Calculated properties

With r2SCAN, we obtain for oxygen vacancy with incorporated fluorine near the interface of amorphous SiO2 on amorphous InGaZnO4, model 2 (3.2 Å into the amorphous InGaZnO4 from interface 1) (remark: one site in one model; a nearby site is lower; a lower state of another sort isn't counted; a lower structure may be missing; includes a wider rearrangement of the stack; not checked against measurements) a passivation reaction energy (negative if exothermic) exchanging atoms with F2 molecules (Fermi level at mid-gap of amorphous InGaZnO4) of -5.30 eV and a passivation reaction energy (negative if exothermic) from HF, releasing 1/2 H2 (Fermi level at mid-gap of amorphous InGaZnO4) of -2.48 eV.